DFT results

compound, case, method, remark, interatomic distance between bonded C and H atoms [Å], length of the C–C bond [Å], height above the topmost non-hydrogen atom of the adsorbate-free surface [Å]
(101) surface of α-cristobalite SiO2 with a single-silanol density of 4.9 nm⁻², "C atom (in C6H17HfN2O2; bonded to 3 H and C; one of 2 alike) of the adsorbed product of the step O-Hf(NEtMe)3* + H2O2 → O-Hf(NEtMe)2(OOH)* + HNEtMe (earlier: Hf(NEtMe)4 binds at O-H and loses NEtMe as HNEtMe), 0.61 nm⁻² coverage", r2SCAN+rVV10, the product may have lower forms, 1.09, 1.52, 1.7